Calculated properties

Formula, Space group, System, Theory, Remark, Result
one Cu atom on free-standing pristine monolayer 1T-HfS2, -, -, HSE06+rVV10 on r2SCAN+rVV10 geometries, the same calculation in r2SCAN+rVV10 missed its lab check, "binding energy at the most stable site, relative to the free atom (positive = bound) 2.40 eV"
free-standing h-BN monolayer with an In adatom, -, -, r2SCAN+rVV10, the electrons may not be bound; the conduction band edge is a weakly bound state; such values missed their lab check, transition level ε(0/1-) measured down from the CBM 0.31 eV
interstitial H inside the layer in free-standing monolayer 2H-WS2, -, -, dielectric-dependent range-separated hybrid r2SCAN, the same atoms are lower as another defect; such values missed their lab check, transition level ε(1+/0) measured from the VBM 1.87 eV; transition level ε(1+/0) measured down from the CBM 1.05 eV; CTL (+1/0) w.r.t. vacuum -4.56 eV
L21 YAg2In, -, cell and coordinates from the r²SCAN meta-GGA, PBEsol, -, ρ₀λ product (constant mean free path approximation) 15.7 ×10⁻¹⁶ Ω m²
bcc Mo(111) surface with one N adatom per surface cell, -, cell cross-section parallel to the surface: 155 Å², LAK + Boltzmann transport, the same calculation in r2SCAN missed its lab check, "degree of diffuse electron scattering, 1 - p (0 when purely specular) 0.894; thickness-normalized surface resistivity contribution, Δρ·t per surface, thick film 10.63 μΩ cm nm; non-specular (diffuse) scattering cross section per defect -8.4 Å²; resistivity-thickness product increment from surface defects, per unit areal density (1 nm⁻²), referenced to the clean surface -0.99 μΩ cm nm"
"a-InGaZnO4 (low density, 5.53 g/cc)", -, "O atom (neighbours Ga at 1.83 Å (which has 4 O), Zn at 1.91 Å (3 O), Zn at 1.91 Å (4 O); 2.93 Å from the defect) at an O vacancy holding two H (charge +1; as two H on metals; the missing O was bonded to 1 Ga and 2 Zn; nearest metals Zn at 1.8 Å, Ga at 2.2 Å, Zn at 2.5 Å, Zn at 3.3 Å and Ga at 3.7 Å)", r2SCAN, a learned potential made the glass; the structure isn't a minimum in HSE06; this form is never the stable one in HSE06, site-projected s spin magnetisation (PAW sphere) 0.001 electrons; l = 1 projected spin population in the atom's PAW augmentation sphere 0.067 electrons
isolated ZnO(0001) slab of 2 cation planes built from the P6_3mc wurtzite phase, -, "2×2 cell, with 1 × (O²⁻ added on the positive face and O²⁻ taken off on the negative face) per 36 Å² cell, faces named by its polarization as cut", r2SCAN on r2SCAN+rVV10 geometries, "not checked against measurements; the film left that phase as it relaxed, and what it became depends on the search; the phase may yet survive in DFT; rough, as the bare film leaves this phase", "reaction energy ΔE_r for placing charges on the bare slab's two surfaces (per pair, exothermic if negative) -0.039 eV"
Ga12 Lu4 Ni1, Im-3m, -, r2SCAN, -, a-axis length 8.393 angstrom
beta-gallium oxide, -, "Ca_Ga center, charge -1, on the Ga site with 6 O at 1.94 to 2.07 Å, atom: O with 2 Ga at 1.79 Å and 1 Ca at 2.16 Å, 2.2 Å from the defect", r2SCAN, -, ground-state Bader charge of O -1.33 e; Bader charge difference Δq of O (defective minus pristine crystal) -0.03 e
hydrogen–titanium neutral-atom pair in isolation, -, "head-on impact, CM-frame energies, lowest electronic state obtained", scalar-relativistic PBE0, not checked against measurements, distance of closest approach at 1 eV 1.161 angstrom; distance of closest approach at 3 eV 1.064 angstrom; distance of closest approach at 10 eV 0.864 angstrom; distance of closest approach at 30 eV 0.647 angstrom; distance of closest approach at 100 eV 0.4377 angstrom; distance of closest approach at 300 eV 0.2784 angstrom
"In-Ga-Zn oxide (amorphous, 10:1:1 metal atomic ratio)", -, "O atom (neighbours In at 2.10 Å (which has 5 O), In at 2.15 Å (6 O), In at 2.19 Å (5 O), In at 2.32 Å (6 O)), pristine structure from quench run 2, 1 eV line broadening, absolute energy scale set by the measured peak of ZnO", r2SCAN with a full core hole, such values missed their lab check; a learned potential made the glass, X-ray absorption onset E_onset at the O K edge (0.25 Mb criterion) 531.82 eV; center of gravity of the O K-edge absorption from 528 to 548 eV 538.43 eV; O K-edge XANES peak energy (peak 1 of 3) 533.5 eV; energy of the 2nd of 3 maxima in the oxygen K-edge X-ray absorption spectrum 537.1 eV; O K-edge absorption peak energy (3rd of 3 peaks) 546.5 eV
(010) 180° DW in polar Pca21-phase HfO2, -, "with the tetragonal pattern reversed and the polar layers shifted by half a cell, strained across the polar axis by 0% along a and -3% along b", r2SCAN+rVV10, not checked against measurements; a lower form on the path isn't counted, domain wall energy 368.4 mJ/m²; energy barrier for collective wall migration by one step (O remains in its cation tetrahedron) 648.1 mJ/m²; critical field for rigid domain-wall motion at 0 K with oxygen remaining in its cation tetrahedron 47 MV/cm